## gas-phase formation of AlHF$_2$ and SiF(CH$_3$)$_3$ from AlF$_3$ and SiH(CH$_3$)$_3$ via ligand exchange
ωB97X-D3(BJ) results
Al–F interatomic distance for the bond that reacts in the first reactant: 1.64 angstrom
Mayer bond order of the reacting Al-F bond in the first reactant: 1.15
q$_{Hirshfeld}$(Al) in the first reactant: 0.86 e
length of the reacting Si–H bond in the second reactant: 1.49 angstrom
Mayer bond order of the second reactant's reacting silicon–hydrogen bond: 0.94
net atomic charge of Si in the second reactant from Hirshfeld analysis: 0.36 e

## vapor-phase SiHCl insertion into a bond of AlF$_3$ producing Al(SiHClF)F$_2$
ωB97X-D3(BJ) results
Al–F interatomic distance for the bond that reacts in the first reactant: 1.64 angstrom
Mayer bond order of the reacting Al-F bond in the first reactant: 1.15
q$_{Hirshfeld}$(Al) in the first reactant: 0.86 e

## reactant complex of the gas-phase ligand exchange WOF4 + Al(N(CH3)2)3 → WO(N(CH3)2)F3 + Al(N(CH3)2)2F, S = 0
ωB97X-D3(BJ) results
distance between the Al and F atoms that become bonded in the reaction: 3.52 angstrom
MBO(Al–F) for the bond formed during the reaction: 0.00

## transition state for the gas-phase protolysis reaction AlFI$_2$ + HI → AlI$_3$ + HF, on the singlet surface
ωB97X-D3(BJ) results
breaking Al–F bond length: 1.78 angstrom
Mayer bond order for the Al-F bond being cleaved: 0.75
breaking H–I bond length: 1.81 angstrom
Mayer bond order for the H-I bond being cleaved: 0.62
forming Al–I bond length: 2.67 angstrom
Mayer bond index for the forming Al-I bond: 0.68

## prereaction complex for the ligand exchange Ir(CH$_3$)F$_5$(g) + Al(CH$_3$)$_3$(g) → Ir(CH$_3$)$_2$F$_4$(g) + Al(CH$_3$)$_2$F(g), quartet state
ωB97X-D3(BJ) results
distance between the Al and F atoms that become bonded in the reaction: 1.73 angstrom
MBO(Al–F) for the bond formed during the reaction: 0.77

## the product complex of the gas-phase ligand exchange MoF5 + Al(N(CH3)2)3 → Mo(N(CH3)2)F4 + Al(N(CH3)2)2F, doublet
ωB97X-D3(BJ) results
distance between the Al and F atoms that become bonded in the reaction: 1.67 angstrom
MBO(Al–F) for the bond formed during the reaction: 1.06

## prereaction complex for the ligand exchange RhHF$_5$(g) + AlH$_3$(g) → RhH$_2$F$_4$(g) + AlH$_2$F(g), quartet state
ωB97X-D3(BJ) results
distance between the Al and F atoms that become bonded in the reaction: 1.77 angstrom
MBO(Al–F) for the bond formed during the reaction: 0.69

## the transition state of the gas-phase ligand exchange SiF3CH3 + Al(CH3)3 → SiF2(CH3)2 + Al(CH3)2F, singlet path
ωB97X-D3(BJ) results
forming Al–F bond length: 1.80 angstrom
Mayer bond index for the forming Al-F bond: 0.59

## product complex of the gas-phase ligand exchange MoO2F2 + Al(N(CH3)2)3 → MoO2(N(CH3)2)F + Al(N(CH3)2)2F, S = 0
ωB97X-D3(BJ) results
distance between the Al and F atoms that become bonded in the reaction: 1.67 angstrom
MBO(Al–F) for the bond formed during the reaction: 1.08

## product complex for the gas-phase ligand-exchange reaction WOF$_4$ + Al(CH$_3$)$_2$Cl → WOClF$_3$ + Al(CH$_3$)$_2$F, S = 0
ωB97X-V results
distance between the Al and F atoms that become bonded in the reaction: 1.81 angstrom
MBO(Al–F) for the bond formed during the reaction: 0.62